DFT results

Mg₁₄ZnAl(20-21) slab (space group P-6m2) by r²SCAN → E_surf 0.73 J/m^2
Li2SnS3 (space group C2/c), (101) surface by r²SCAN+rVV10 → E_surf 0.51 J/m^2
Cu2ZnSiTeSe3 (space group P1), (010) surface by r²SCAN → E_surf 0.39 J/m^2
γ-titanium aluminide(100) slab by GGA-PBEsol → E_surf 2.12 J/m^2
Co₃Ni(20-21) slab (space group P6₃/mmc) by r²SCAN → E_surf 2.57 J/m^2
YPd₅P(111) slab (space group P4/mmm) by r²SCAN → E_surf 1.46 J/m^2
LaCo₃Si₂(011) slab (space group Imma), no spin by r²SCAN → E_surf 2.04 J/m^2
inverse perovskite Er₃InN(210) slab by r²SCAN → E_surf 1.57 J/m^2
Pd₂B(101) slab (space group Pnnm) by GGA-PBEsol → E_surf 1.80 J/m^2
TiGe₂O₆(100) slab (space group C2/c) by r²SCAN+rVV10 → E_surf 0.81 J/m^2
Lu₂Mo₄O₁₅(100) slab (space group P2₁/c) by r²SCAN → E_surf 0.44 J/m^2
K₃Mg₂F₇(001) slab (space group I4/mmm) by r²SCAN+rVV10 → E_surf 0.31 J/m^2
CsBi4Se7 (space group C2/m), (20-3) surface by r²SCAN → E_surf 0.22 J/m^2
Cu₃Al(111) slab (space group P4/nmm) by r²SCAN → E_surf 1.45 J/m^2
Cu2GeTe2S (space group Cmc21), (100) surface by r²SCAN+rVV10 → E_surf 0.32 J/m^2
rock-salt vanadium nitride(100) slab (space group Fm-3m) by r²SCAN → E_surf 1.19 J/m^2
AlMoO₃(001) slab (space group P2₁/m) by r²SCAN → E_surf 0.48 J/m^2
NaGdI₄(120) slab (space group P2/c) by r²SCAN → E_surf 0.15 J/m^2
Zr₂Ga₃(151) slab (space group Fdd2) by GGA-PBEsol → E_surf 1.77 J/m^2
tetragonal Nb₃Si(210) slab by r²SCAN → E_surf 2.50 J/m^2
BaPt(11-24) slab (space group P6₃/mmc) by r²SCAN → E_surf 0.69 J/m^2
CeCuIn(30-31) slab (space group P-62m) by r²SCAN → E_surf 1.11 J/m^2
Zr₅GaSn₃(11-20) slab (space group P6₃/mcm) by r²SCAN → E_surf 1.67 J/m^2
Fe₂MnSi(331) slab (space group Fm-3m) by r²SCAN → E_surf 2.50 J/m^2